monoclinic La$_{2}$H$_{4}$BrCl (P2/m, No. 10) by PET-MAD-S 1.6+D3(BJ) (machine-learned potential) → formation energy -1.4 eV/atom
Y6BSe3S2 (C2/m) by GGA-PBEsol → formation energy -1.8 eV/atom
Co3Ag2Cu2 (R3m) by MACE-MPA-0 (machine-learned potential) → formation energy 0.3 eV/atom
rhombohedral Zr$_{8}$C$_{4}$N (R-3m, No. 166) by HSE → formation energy -1.0 eV/atom